Simulation summary

Task: estimate the DFT-LDA result for a (1 1 0) slab of CsPdBr<sub>3</sub> in C2/c, no. 15 (19.0 Å thin film) (remark: doubtful: it includes the strain energy of another functional's geometry).
Answer: surface energy 0.2 J/m²

Q: What does r2SCAN meta-GGA give for a (11-20) slab of Co<sub>2</sub>AgAl in P-6m2, no. 187 (8.0 Å thin film)?
A: The surface energy is 1.4 J/m².

Task: estimate the r2SCAN+rVV10 result for a (0 0 1) slab of Hf<sub>3</sub>CoGe<sub>2</sub> in Pnma, no. 62 (10.3 Å thin film) (remark: doubtful: it includes the strain energy of another functional's geometry).
Answer: surface energy 2.1 J/m²

Task: estimate the r2SCAN+D3(BJ) result for a (1 1 0) slab of YHOSe in P2<sub>1</sub>/m, no. 11 (12.5 Å thin film).
Answer: surface energy 1.1 J/m²

Task: estimate the DFT (PBEsol) result for a (10-10) slab of Co<sub>2</sub>Ni<sub>2</sub>Cu in P-3m1, no. 164 (8.5 Å thin film).
Answer: surface energy 2.9 J/m²

Q: What does MACE-MPA-0 (machine-learned potential) give for a (1 0 0) slab of SrNiGe<sub>2</sub> in Cmmm, no. 65 (8.3 Å thin film) (remark: doubtful: the cells may differ in a second way, such as a distortion that only some of them made, so their differences needn't come from the stated change)?
A: The surface energy is 0.8 J/m².

Q: What does DFT (PBEsol) give for a (1 1 0) slab of YRhPdZn in F-43m, no. 216 (9.1 Å thin film)?
A: The surface energy is 1.2 J/m².

Task: estimate the HSE06 hybrid DFT result for a (0 0 1) slab of YCo<sub>4</sub>Sn<sub>2</sub>Ge<sub>4</sub> in I-42m, no. 121 (8.3 Å thin film) (remark: doubtful: it includes the strain energy of another functional's geometry).
Answer: surface energy 1.4 J/m²

Task: estimate the DFT (PBEsol) result for a (1 1 0) slab of TaIr in I4<sub>1</sub>/amd, no. 141 (9.6 Å thin film).
Answer: surface energy 3.0 J/m²

Q: What does HISS give for the (11-20) surface of BiSF in P63mc (6.0 Å film) (remark: doubtful: it includes the strain energy of another functional's geometry)?
A: The surface energy is 0.4 J/m².

Task: estimate the MACE-MPA-0 (machine-learned potential) result for the (100) surface of Zn2Ga2Al3 in C2/m (11.4 Å film).
Answer: surface energy 0.7 J/m²

Task: estimate the r2SCAN meta-GGA result for a (11-20) slab of ZrNiSi in P6<sub>3</sub>mc, no. 186 (4.0 Å thin film) (remark: doubtful: it includes the strain energy of another functional's geometry).
Answer: surface energy 2.3 J/m²

Q: What does BLYP give for a (10-10) slab of MgIrGe in P-62m, no. 189 (22.8 Å thin film) (remark: doubtful: it includes the strain energy of another functional's geometry)?
A: The surface energy is 1.1 J/m².

Q: What does PBEsol+D3(BJ) give for the (010) surface of TeO2 in Fdd2 (7.9 Å film) (remark: doubtful: it includes the strain energy of another functional's geometry)?
A: The surface energy is 0.9 J/m².

Q: What does r2SCAN meta-GGA give for a (1 0 0) slab of Zr<sub>6</sub>B<sub>2</sub>CS<sub>3</sub> in C2/m, no. 12 (15.0 Å thin film)?
A: The surface energy is 1.3 J/m².

Q: What does PET-OMat-S (machine-learned potential) give for a (1 0 0) slab of CaHf<sub>2</sub>Ir<sub>2</sub> in I4/mmm, no. 139 (8.8 Å thin film)?
A: The surface energy is 1.3 J/m².

Q: What does vdW-DF2 give for a (1 0 0) slab of ordered RbCl<sub>0.8</sub>I<sub>0.2</sub> in C2/m, no. 12 (6.8 Å thin film)?
A: The surface energy is 0.4 J/m².

Q: What does DFT (PBEsol) give for the (11-20) surface of B4P2AsSb in R3m (6.7 Å film)?
A: The surface energy is 1.5 J/m².

Task: estimate the MACE-MPA-0 (machine-learned potential) result for the (110) surface of ScCrO4 in I41/amd (7.2 Å film).
Answer: surface energy 0.6 J/m²

Q: What does r2SCAN meta-GGA give for a (1 1 0) slab of ordered Hf<sub>0.5</sub>Zr<sub>0.5</sub>Ga in I4<sub>1</sub>md, no. 109 (4.1 Å thin film)?
A: The surface energy is 1.8 J/m².

Q: What does SCAN+rVV10 give for a (1 0 0) slab of ScSbTe in I4/mmm, no. 139 (6.2 Å thin film) (remark: doubtful: it includes the strain energy of another functional's geometry)?
A: The surface energy is 0.9 J/m².

Task: estimate the HSE06 hybrid DFT result for a (11-20) slab of ordered Mg<sub>0.5</sub>Cd<sub>0.25</sub>Zn<sub>0.25</sub>Te in R3m, no. 160 (6.7 Å thin film).
Answer: surface energy 0.3 J/m²

Task: estimate the r2SCAN meta-GGA result for a (0001) slab of MgGa<sub>2</sub> in P6<sub>3</sub>/mmc, no. 194 (10.2 Å thin film).
Answer: surface energy 1.4 J/m²

Task: estimate the DFT (PBEsol) result for a (1 1 0) slab of Hf<sub>4</sub>NiGe<sub>4</sub> in C2/m, no. 12 (3.5 Å thin film).
Answer: surface energy 2.2 J/m²

Q: What does r2SCAN meta-GGA give for a (11-20) slab of PtNi<sub>2</sub>Si<sub>3</sub> in R3m, no. 160 (5.6 Å thin film) (remark: doubtful: the cells may differ in a second way, such as a distortion that only some of them made, so their differences needn't come from the stated change)?
A: The surface energy is 1.6 J/m².

Task: estimate the vdW-DF result for the (110) surface of La2YNi in P4mm (4.9 Å film) (remark: doubtful: it includes the strain energy of another functional's geometry).
Answer: surface energy 0.9 J/m²

Task: estimate the rigid-ion Morse (force field) result for the (001) surface of MgZrTiO5 in C2/m (10.2 Å film).
Answer: surface energy 2.5 J/m²

Q: What does DFT-LDA give for a (0 1 0) slab of Ti<sub>4</sub>In in Immm, no. 71 (7.8 Å thin film) (remark: doubtful: it includes the strain energy of another functional's geometry)?
A: The surface energy is 2.1 J/m².

Q: What does HSE06 hybrid DFT give for the (001) surface of Ta11Ru in Immm (20.6 Å film) (remark: doubtful: it includes the strain energy of another functional's geometry)?
A: The surface energy is 2.8 J/m².

Q: What does r2SCAN+SOC give for a (11-20) slab of Ti<sub>2</sub>CAs in R-3m, no. 166 (4.8 Å thin film) (remark: doubtful: it includes the strain energy of another functional's geometry)?
A: The surface energy is 2.0 J/m².

Task: estimate the SOGGA result for a (1 0 0) slab of ordered Ba<sub>0.5</sub>Sr<sub>0.5</sub>MgBi<sub>2</sub> in I4mm, no. 107 (4.6 Å thin film) (remark: doubtful: it includes the strain energy of another functional's geometry).
Answer: surface energy 0.6 J/m²

Task: estimate the DFT (PBEsol) result for a (1 1 1) slab of MoZn<sub>3</sub> in Pm-3m, no. 221 (8.8 Å thin film).
Answer: surface energy 2.0 J/m²